Computed values

Task: estimate the DFT-PBE result for the Sb_Mo defect in hexagonal MoTaS2Te2 (P-6m2) (1 out of 4) (remark: doubtful).
Answer: density of states N(E) averaged over approximately E_F ± 0.4 eV 0.574 states/eV per atom

Task: estimate the DFT (LDA) result for the Vac_Zr^{×} defect in tetragonal ordered Zr0.5Ti0.5H (P-4m2) (32-atom simulation cell).
Answer: density of states N(E) averaged over approximately E_F ± 0.4 eV 0.684 states/eV per atom

Task: estimate the optB88-vdW result for monoclinic MoNbW2Ge2Si6 (Pm).
Answer: density of states N(E) averaged over approximately E_F ± 0.4 eV 0.251 states/eV per atom and ΔE_mix vs. Pm WMoGeSi3 and Pm WNbGeSi3 2.788 meV per atom

Task: estimate the WC result for tetragonal ordered LuSe0.5S0.5 (P4/mmm).
Answer: density of states N(E) averaged over approximately E_F ± 0.4 eV 0.429 states/eV per atom

Q: What does r2SCAN+D3(BJ) give for rhombohedral GaInPSb (R3m)?
A: The density of states N(E) averaged over approximately E_F ± 0.4 eV is 0.119 states/eV per atom.

Task: estimate the DFT-r2SCAN result for Ga substituting for Si in MoSi (P213) (12.5% Ga) (remark: doubtful: the average over energy may be far from the value at the Fermi level itself, and can even change the other way).
Answer: density of states N(E) averaged over approximately E_F ± 0.4 eV 0.589 states/eV per atom

Task: estimate the DFT (LDA) result for monoclinic TiZrHf2N4 (C2/m).
Answer: density of states N(E) averaged over approximately E_F ± 0.4 eV 0.369 states/eV per atom

Q: What does DFT-PBE give for Ir substituting for Os in OsAgS3 (R3c) (1 in 6)?
A: The density of states N(E) averaged over approximately E_F ± 0.4 eV is 0.683 states/eV per atom.

Q: What does r2SCAN+rVV10 give for the Bi_W defect (site 2 of 2) in hexagonal VW3S8 (P-6m2) (doped with 11.1% bismuth)?
A: The density of states N(E) averaged over approximately E_F ± 0.4 eV is 0.194 states/eV per atom, the DOS spin polarization near E_F is -22.93 %, the net spin magnetisation per cell is 2.791 μ_B and the maximum site-projected spin moment is 0.982 μ_B.

Task: estimate the PBE+D3(BJ) result for the Hf_Zr defect in hexagonal ZrCl3 (P63/mcm) (doped with 25% hafnium).
Answer: density of states N(E) averaged over approximately E_F ± 0.4 eV 0.299 states/eV per atom

Q: What does vdW-DF-cx give for orthorhombic AuPd3Sr2Ge4 (C222)?
A: The density of states N(E) averaged over approximately E_F ± 0.4 eV is 0.491 states/eV per atom.

Task: estimate the DFT-PBEsol result for the Vac_Ge^{×} defect in hexagonal ordered Sn0.5Ge0.5 (P63mc) (36-atom simulation cell).
Answer: density of states N(E) averaged over approximately E_F ± 0.4 eV 0.196 states/eV per atom

Task: estimate the r2SCAN+D3(BJ) result for the Vac_Li^{×} defect (13-fold site) in rhombohedral Li2Si (R-3m) (24-atom simulation cell).
Answer: density of states N(E) averaged over approximately E_F ± 0.4 eV 0.174 states/eV per atom

Q: What does WC give for a neutral O vacancy in layered LiTiO2 (R-3m) (28-atom cell)?
A: The density of states N(E) averaged over approximately E_F ± 0.4 eV is 0.382 states/eV per atom.

Task: estimate the DFT-PBE result for TiAg (C2/m).
Answer: density of states N(E) averaged over approximately E_F ± 0.4 eV 1.073 states/eV per atom, intraband plasma frequency ω_p (isotropic average) 3.713 eV, ρ × λ (directional average) 11.74 10⁻¹⁶ Ω m² and alloy formation energy referenced to the P63/mmc phases of titanium and silver 77.41 meV per atom

Q: What does DFT (LDA) give for SnSi (I-4m2)?
A: The density of states N(E) averaged over approximately E_F ± 0.4 eV is 0.404 states/eV per atom and the alloy formation energy referenced to the I41/amd phases of tin and silicon is 198.5 meV per atom.